First-principles data

compound	case	method	remark	length of the shortest bond from fluorine to surface hafnium [Å]	distance from F to the farthest surface Hf atom bonded to it [Å]	Δz above the uppermost heavy atom of the adsorbate-free surface [Å]
amorphous HfO2 with 6.7 F per nm²	F atom (bonded to 2 Hf of the surface) of reacted ClF3 (split into ClF2 (on Hf) and F (on Hf)), coverage 0.84 per nm²	r2SCAN+rVV10	one small patch, and a learned potential made the glass; the surface is metastable, as it has a lower form; other products may be lower	2.15	2.20	-2.7